Q: What does r2SCAN on r2SCAN+rVV10 geometries give for a surface C atom (bonded to 3 H, and to N of the adsorbate; 1.9 Å above the adsorbate-free surface's top heavy atom) beside reacted N2O (turned into CH3N2O (with CH3 from the slab, on Si)) on CH3-capped (101) facet of SiO2 in the α-cristobalite phase with 4.9 Si–CH3 bonds per nm² (adsorbed at a surface density of 0.61 × 10¹⁴ per cm²) (remark: other products may be lower)?
A: The Bader effective charge of carbon in the ground state is 0.31 e and the Bader charge of C with the core hole (hole charge included) is -0.79 e.